Calculated properties

* α-PbO2-type TiO2 with 4 Ta for Ti and 1 Ti vacancy in 12 formula units, lowest arrangement found, stress-free: LDA (remark: the same calculation in r2SCAN+rVV10 missed its lab check; the rutile cell can't hold a distortion that may lower it; these methods wrongly put other TiO2 phases below rutile; the α-PbO2-type cell's phonons weren't tested) total energy with respect to the rutile phase -31.8 meV per formula unit
* electron-impact ion-pair formation from gas-phase CrO2Cl(NH2) giving CrOCl(NH2)⁺ and O⁻: PBE0-D3(BJ)//ωB97X-D3(BJ) (remark: not checked against measurements; the double hybrid and the other functionals disagree) 0 K thermochemical threshold energy 11.84 eV
* low-cristobalite SiO2(101) with 4.9 single silanol groups per square nanometre, reaction O-AlMe(OiPr)* + O3 → O-AlMe(OCMe2-OOOH)* (oxidant's insertion; following O-H* + AlMe2(OiPr) → O-AlMe(OiPr)* + CH4; the grafted Al is bonded to one O and one OH of the surface), 1.63 nm² simulation cell: HSE06-D3(BJ)//r2SCAN+rVV10 (remark: not checked against measurements) adsorption energy before reaction (negative if bound) -0.28 eV, E(product, best site found) − E(separated reactants) -2.48 eV
* gas-phase reaction HfI4 + Si(OH)2(OSiH3)2 → Hf(OSi(OH)(OSiH3)2)I3 + HI, second reactant: a molecular model of a geminal silanol; surface modeled: silica: transition-state theory with Eckart tunneling on r2SCAN-D4//ωB97X-D3(BJ) (remark: not checked against measurements; another of the model's groups binds in the highest saddle, which may lie too low; overstated, as the saddle lies below the reactants) log10 of the bimolecular rate constant in cm³/(molecule·s) at 100 °C (high-pressure limit) -15.7, log10 of the bimolecular rate constant in cm³/(molecule·s) at 200 °C (high-pressure limit) -16.0, log10 of the bimolecular rate constant in cm³/(molecule·s) at 300 °C (high-pressure limit) -16.2, log10 of the bimolecular rate constant in cm³/(molecule·s) at 400 °C (high-pressure limit) -16.2
* gas-phase ion-pair formation e⁻ + tBuNHNH2 → (CH3)3CNNH2⁺ + H⁻ + e⁻, parent molecule: tert-butylhydrazine: PBE0-D3(BJ)//ωB97X-D3(BJ) (remark: not checked against measurements) 0 K thermochemical threshold energy 9.22 eV
* N3≡Ga• dangling bond near the Si3N4/GaN polar-face interfaces, 0.6 Å into the GaN from interface 1, the Ga face, (0001), of GaN against Si3N4, total charge 0, reaction: Ga-H + H′2 → Ga-H′ + HH′: HISS (remark: one path at one site in one model; not checked against measurements) initial-state energy E_IS referenced to the isolated neutral passivated dangling bond and H2(g) 0.82 eV, TS energy vs. isolated neutral passivated site + H2(g) 1.98 eV, product-state energy referenced to the isolated neutral passivated defect and gaseous H2 0.83 eV
* BPSG oxide with atomic ratios B/Si = 3/14 and P/Si = 2/14 (simulation cell Si28B6P4O75), one Ar atom, most stable site in a single supercell, center 3.01 Å from the nearest unperturbed host atom, shortest guest–host distance d(Ar–O) = 3.09 Å: r2SCAN+rVV10 (remark: not checked against measurements; the glass is a bond-switching model) insertion energy (from the gas phase, negative when bound) -0.23 eV, ZPE term in the dissolution energy 0.01 eV
* monoclinic Hg2AsF6 (space group C2/m, #12), relaxed using the r2SCAN functional, a the shortest axis and b the longest: r2SCAN + SOC (remark: without dispersion, so weakly bound layers or chains may lie too far apart) average carrier speed at the Fermi level 12.6 ×10⁵ m/s
* hexagonal tungsten carbide (WC) (space group P-6m2, #187), substrate-free layer, 0.99 nm thick, parallel to the (0001) plane, 7 atomic planes, both outermost planes W, [1-100] transport at 300 K: r²SCAN (remark: not checked against measurements) Sharvin conductance per unit width 5.99 G₀/nm, area-normalized ballistic conductance 0.467 ×10¹⁵ S/m², ballistic G/A as a fraction of the bulk value 1.77, fraction of bulk conductivity at the same constant scattering time 1.71
* Zr4Al3 (space group P6/mmm), Zr on Al's site paired with one Al vacancy: r²SCAN (remark: not checked against measurements; uses lower magnetic states in which it wasn't relaxed) pressure derivative of the migration enthalpy, ∂H_m/∂p, for jumps within the basal plane 7.7 Å3, Vineyard attempt frequency in the basal plane 15 THz, magnitude of the imaginary frequency at the saddle point for basal-plane migration 0.8 THz
* In2O3 in the amorphous state, In atom (bonded to 5 O; 2.61 Å from the defect) at interstitial H (charge +1; as a hydroxyl; nearest metals In at 2.6 Å, In at 2.6 Å, In at 2.8 Å, In at 2.8 Å and In at 3.5 Å): r²SCAN (remark: such values missed their lab check, which had only other elements; a learned potential made the glass; the sign means little, as η is near 1) ¹¹⁵In NQCC (C_Q) -262 MHz, η (EFG) 0.97
* NbOI2-structured monolayer NbOCl2, at +2% biaxial strain, in a form with the cell's two metals shifted opposite ways, on the polar form's lattice: LDA (remark: not checked against measurements) total energy with respect to the polar structure 8.76 meV per 8-atom cell
* otherwise H-covered Si(001)-2×1, reaction SiH2CH3* + H* → SiH2* + CH4(g) (elimination from an adsorbed fragment; the group's CH3 leaves with the other site's H) at neighbouring atoms of two dimers in one row (Si-SiH2CH3 and Si-H), 2.36 nm² cell: HSE06-D3(BJ)//r2SCAN+rVV10 (remark: not checked against measurements) reaction barrier 2.82 eV
* amorphous HfO2 with 6.7 OH per nm², reaction Ru(dmbd)(CO)3 → Ru(dmbd)(CO)2* + CO (Ru(dmbd)(CO)3 = tricarbonyl(2,3-dimethylbutadiene)ruthenium), 1.19 nm² cell: rev-vdW-DF2//r2SCAN+rVV10 (remark: not checked against measurements; one patch of a glass that a learned potential made; other bonds change too) reaction energy with the products still adsorbed, referenced to the separated reactants 0.63 eV, ΔE_rxn (separated reactants → separated products) 0.81 eV, E_des of the gaseous product 0.18 eV
* Si–N hydrolysis of SiH2(NH2)-NHSiH3 (H-rich nitride/polysilazane cluster model) in pure water, associative mechanism, in pure water, 3 extra water molecules treated explicitly: r2SCAN-D4/SMD//B3LYP-D4 (remark: this method missed its lab check; in ωB97M-V/SMD it lies below a neighboring minimum, so is no barrier from that side) free energy of the third activated complex (H transfer) relative to the sum of the individual reactant free energies at 25 °C 4.6 kJ/mol
* an extra Ru atom in amorphous GeSe2, charge -1, Fermi level at mid-gap, mean over cells' lowest sites: r2SCAN+rVV10 on r2SCAN geometries (remark: not checked against measurements; a learned potential made the glass; the guest binds to a flaw of the glass in some cells; an electronic state is unsure) solution energy referenced to bulk Ru 0.04 eV, insertion energy relative to an isolated Ru atom -6.63 eV
* ZrO2 in the tetragonal P42/nmc phase with 6.25% scandium and 3.12% molybdenum substitution on the cation sublattice, fully relaxed, single Zr29Sc2MoO64 SQS: r2SCAN+rVV10 (remark: not checked against measurements) tr(ε_∞)/3 5.14
* InAs (space group F-43m) doped with 6.6×10²⁰ cm⁻³ Si occupying 3.7% of the In sublattice, periodically arranged neutral impurities, cell dimensions from r2SCAN+rVV10 for the undoped crystal, no spin-orbit interaction: TASK on r2SCAN geometries (remark: not checked against measurements) relative band velocity at E_F (doped/undoped, with the dopant-array band-folding correction) 0.93, spectral weight retained by the unfolded band at E_F 80 %, Si contribution to the band at the Fermi level 4.4 %, projected weight of the undoped band on the atom to be replaced, at the Fermi surface 2.1 %
* amorphous In-Ga-Zn-O (In:Ga:Zn = 4:1:1), In atom (bonded to 6 O; 3.71 Å from the defect) at an O vacancy holding one H (charge +1; as H on metal; the missing O was bonded to 4 In; nearest metals In at 2.0 Å, In at 2.1 Å, In at 2.2 Å, In at 2.8 Å and In at 3.7 Å): LAK on r2SCAN geometries (remark: such values missed their lab check, which had only other elements; a learned potential made the glass) ¹¹⁵In NQCC (C_Q) 257 MHz
* CF2 on Si0.5Ge0.5(100)-(2×1):H, one H on every dimer atom, coverage 0.82 per nm², reacted: its C on 1 Ge and 1 Si, inserted into a surface bond, and in the surface 1 Ge-Si bond opened: ωB97M-V//r2SCAN+rVV10 (remark: not checked against measurements; one random arrangement of the alloy; other products may be lower) reactive adsorption energy from the gas (negative if exothermic) -2.19 eV
* gas-phase electron-impact dissociative ionization AlH(AsH3) + e⁻ → AsH3⁺ + AlH + 2e⁻: ωB97M-V//ωB97X-D3(BJ) (remark: not checked against measurements; the neutral has a lower form) 0 K thermochemical threshold energy 9.85 eV
* polar orthorhombic (Pca21) ZrO2 with Fe on 6.25% of the cation sites and compensating vacancies on 1.56% of the O sites, stress-free, one quasi-random Zr30Fe2O63 cell, single domain, axis 1 the long one and 3 along the polarization as counted from fluorite: r²SCAN (remark: not checked against measurements) piezoelectric strain constant d33 -1.0 pm/V, piezoelectric strain constant d31 -4.1 pm/V, piezoelectric strain constant d32 -3.3 pm/V, piezoelectric strain constant d15 -3.9 pm/V, piezoelectric strain constant d24 11.3 pm/V, effective d33,f of a film clamped by its substrate, along c -3.13 pm/V
* gaseous OsOCl, name: chlorooxoosmium: ωB97M-V//ωB97X-D3(BJ) (remark: not checked against measurements; a ground state's spin is unsure) first adiabatic ionization energy 9.41 eV
* Si2H6 on β-Si3N4(0001) with surface coverages of 6.0 NH2/nm² and 6.0 NH/nm², undissociated, 0.67 molecules/nm²: r2SCAN+rVV10 adsorption-induced deformation energy of the surface 0.03 eV, molecular deformation energy on adsorption 0.02 eV, adsorbate-slab interaction energy, excluding deformation energies -0.39 eV, nonlocal vdW term of the adsorption energy -0.27 eV